Computed values

1. Y8CuSe4S3 (space group R-3m): r²SCAN mean atomic volume 23 Å^3/atom
2. Sc4GaS3 (space group I4/mmm): r²SCAN imaginary part of the interband dielectric function at 0.5 eV 26, imaginary part of the interband dielectric function at 0.75 eV 16, imaginary part of the interband dielectric function at 1 eV 19, imaginary part of the interband dielectric function at 1.25 eV 19, imaginary part of the interband dielectric function at 1.5 eV 17, imaginary part of the interband dielectric function at 2 eV 12